Computed values

Formula	Space group	Theory	Volume [Å³/atom]
CoNi5Ga6	Immm, #71	r2SCAN	11.9